DFT results

crystal; symmetry; system; method; remark; Arrhenius activation energy of the c-axis mass-transport diffusion coefficient of Mo (not the tracer coefficient) at 300 °C [eV]; log₁₀ of the c-axis Mo diffusivity for net mass transport (not the tracer diffusivity) in cm²/s at 100 °C; log₁₀ of the c-axis Mo diffusivity for net mass transport (not the tracer diffusivity) in cm²/s at 300 °C; log₁₀ of the c-axis Mo diffusivity for net mass transport (not the tracer diffusivity) in cm²/s at 400 °C
tetragonal pentamolybdenum trisilicide (Mo₅Si₃); I4/mcm, #140; at stoichiometry; RPBE + transition-state theory with r²SCAN vibrations; "the same calculation in r2SCAN missed its lab check on diffusion in compounds; a lower path may exist"; 2.95; -40.8; -26.9; -23.1